DFT results

ωB97M-V/SMD//B3LYP-D4 predicts that the aqueous cleavage of the Si-O bond of Si(CH2OH)(OH)2-OSiH3 (a cluster model of a low-k film or a silane's monolayer) by water (helped by H3PO4) (3 further explicit waters, etchant at 1 mol/L, associative path) (remark: this method missed its lab check; a structure keeps a stray imaginary mode) has an electronic energy of the first transition state relative to the separated reactants (Si-O forms and H transfer) of -3.8 kJ/mol.
ωB97M-V/SMD//B3LYP-D4 predicts that the aqueous cleavage of the Si-O bond of SiF-O at a corner of the cube Si8O12, whose other corners bear H (a cluster model of SiO2) by water (3 further explicit waters, in pure water, associative path) (remark: this method missed its lab check) has an electronic energy of the first transition state relative to the separated reactants (Si-O forms) of -5.0 kJ/mol, an electronic energy of the intermediate relative to the separated reactants (adduct) of -5.9 kJ/mol and an electronic energy of the second transition state relative to the separated reactants (Si-O breaks and 2 H transfers) of 31.1 kJ/mol.